Simulation summary

compound & system & method & remark & stable charge across the gap of amorphous In3GaZn2O8 [e] \\
\hline
near-interfacial V_O in an amorphous Al$_{2}$O$_{3}$/In$_{3}$GaZn$_{2}$O$_{8}$ bilayer, both layers amorphous & 6.7 Å deep in a-In$_{3}$GaZn$_{2}$O$_{8}$, measured from interface 2 & r²SCAN & one site in one model; shallow levels aren't counted; the defect moves or rebonds away from this site; a lower structure may be missing & 2 \\